Calculated properties

## interstitial O at the asymmetric 86° grain boundary (8 -9 1 5)/(4 -3 -1 -15) in hcp Ru, site ranked 42 of 143 from the most stable by a learned potential, 0.97 solute atoms per nm²
LAK + Landauer transport results
remark: the same calculation in r2SCAN missed its lab check on pure metals' clean boundaries
excess specific resistance relative to the clean boundary: 0.030 fΩ m²
ASR (area-specific resistance): 0.852 fΩ m²
average reflection probability R for electrons incident from the (8 -9 1 5) grain: 55.4 %
average reflection probability R for electrons incident from the (4 -3 -1 -15) grain: 61.3 %
conductance per area from the Landauer formula: 0.6849 ×10¹⁵ S/m²

## N dopant at a symmetric tilt grain boundary in bcc Mo (Σ17, boundary plane (530), rotation axis [001]), interstitially segregated, 1.15 solute atoms per square nanometre
LAK + Landauer transport results
remark: the same calculation in r2SCAN missed its lab check on pure metals' clean boundaries; may not be converged
excess specific resistance relative to the clean boundary: 0.036 fΩ m²
ASR (area-specific resistance): 0.972 fΩ m²
average electron reflection coefficient: 52.9 %
conductance per area from the Landauer formula: 0.5440 ×10¹⁵ S/m²

## S at the Σ19 (331)[1-10] symmetric tilt grain boundary in fcc Cu, interstitially segregated, 0.9 solute atoms per square nanometre
PBEsol + Landauer transport results
remark: the same calculation in r2SCAN missed its lab check on pure metals' clean boundaries; may not be converged
excess specific resistance relative to the clean boundary: 0.088 fΩ m²
ASR (area-specific resistance): 0.339 fΩ m²
average electron reflection coefficient: 28.2 %
conductance per area from the Landauer formula: 0.8304 ×10¹⁵ S/m²

## Mn at the Σ3 (111)[1-10] symmetric tilt grain boundary (coherent twin) in fcc Rh, substituting for Rh, 3.2 solute atoms per nm²
PBEsol + Landauer transport results
remark: the same calculation in r2SCAN missed its lab check on pure metals' clean boundaries; what a magnetic solute adds depends strongly on the functional; may not be converged
excess specific resistance relative to the clean boundary: 0.104 fΩ m²
ASR (area-specific resistance): 0.182 fΩ m²
average electron reflection coefficient: 28.6 %
conductance per area from the Landauer formula: 1.570 ×10¹⁵ S/m²

## substitutional S on the Al site at the Σ5(210)[001] symmetric tilt grain boundary of CsCl-type NiAl, 5.45 solute atoms/nm²
r2SCAN + Landauer transport results
remark: this method missed its lab check on pure metals' clean boundaries; may not be converged
excess specific resistance relative to the clean boundary: 0.169 fΩ m²
ASR (area-specific resistance): 0.986 fΩ m²
average electron reflection coefficient: 50.1 %
conductance per area from the Landauer formula: 0.5080 ×10¹⁵ S/m²

## substitutional Mn on the Ru site at the Σ5(310)[001] symmetric tilt grain boundary of CsCl-type RuAl, 1.18 solute atoms/nm²
LDA + Landauer transport results
remark: the same calculation in r2SCAN missed its lab check on pure metals' clean boundaries; what a magnetic solute adds depends strongly on the functional; may not be converged
excess specific resistance relative to the clean boundary: -0.14 fΩ m²
ASR (area-specific resistance): 2.08 fΩ m²
average electron reflection coefficient: 73.2 %
conductance per area from the Landauer formula: 0.3514 ×10¹⁵ S/m²